Task: estimate the r2SCAN result for TiRh2Pd in No. 123.
Answer: rigidity modulus 123 GPa, modulus of elasticity in tension 315 GPa, Poisson coefficient 0.28, density 10.5 g cm⁻³, hydrostatic bulk modulus 235 GPa and universal anisotropy factor AU 0.46

Task: estimate the r²SCAN+rVV10 result for Ta2PtSe2S4 in C2/m.
Answer: rigidity modulus 25.4 GPa, modulus of elasticity in tension 64.3 GPa, Poisson coefficient 0.27, density 7.64 g cm⁻³, hydrostatic bulk modulus 34.4 GPa and universal anisotropy factor AU 4.1

Q: What does r2SCAN give for ScAlF6 in No. 225?
A: The rigidity modulus is 57.2 GPa, the modulus of elasticity in tension is 147 GPa, the Poisson coefficient is 0.29, the density is 2.78 g cm⁻³, the hydrostatic bulk modulus is 115 GPa and the universal anisotropy factor AU is 2.9.

Q: What does r2SCAN give for Mg2MoPt9 in P4/mmm?
A: The rigidity modulus is 99.9 GPa, the modulus of elasticity in tension is 262 GPa, the Poisson coefficient is 0.31, the density is 17.3 g cm⁻³, the hydrostatic bulk modulus is 228 GPa and the universal anisotropy factor AU is 0.23.